Calculated properties

Formula  Case  Method  Remark  Change in vacuum level on adsorption (after minus before) [eV]
SiO2(101) (α-cristobalite, single SiOH: 4.9 nm⁻²)  adsorbed product of the step O-Y(MeCp)2* + O3 → O-Y(MeCp)(MeCpO3)* (earlier: Y(MeCp)3 binds at O-H and loses MeCp as MeCpH), surface coverage 0.61 nm⁻²  r2SCAN on r2SCAN+rVV10 geometries  the product may have lower forms  -0.19